Crystal & Space group & Method & Remark & Formation enthalpy [eV/atom] \\
\hline
TiNbMo2 & C2/m & LDA & doubtful: it includes the strain energy of another functional's geometry & -0.07 \\